First-principles data

Boltzmann equation in PET-MAD, on a structure that the potential relaxed and DFT didn't run on Sn6As7P [C2], temperature: 300 finished: lattice thermal conductivity along a at 300 K by the Boltzmann equation in a learned potential = 7.42 W/(m K), lattice thermal conductivity along b at 300 K by the Boltzmann equation in a learned potential = 8.05 W/(m K), lattice thermal conductivity along c at 300 K by the Boltzmann equation in a learned potential = 8.57 W/(m K)